Computed values

compound	space group	system	method	result
LiYMgMoN4	Pc	-	r²SCAN	B0 89 GPa
Ba₄Zn₄Sn₁₈Ge	I-43m	-	r²SCAN	net spin moment 0.00 μB per atom
PdSe2	Pnnm	(010) surface	r²SCAN	ionization potential (IP) 5.03 eV
BaCaYInTe4	P2/m	temperature: 300	Boltzmann equation in r2SCAN	lattice thermal conductivity (κxx + κyy + κzz)/3 at 300 K (r2SCAN, BTE) 0.90 W/(m·K); 300 K lattice thermal conductivity (LTC) in the lowest-κ direction from r2SCAN Boltzmann transport calculations 0.80 W/(m·K); max-to-min anisotropy ratio of the phonon thermal conductivity at 300 K from r²SCAN BTE calculations 1.24; mean relative phonon linewidth at 300 K (r2SCAN) 4.9 %; fraction of the phonon thermal conductivity carried by interband tunneling at 300 K (r2SCAN BTE) 15.49 %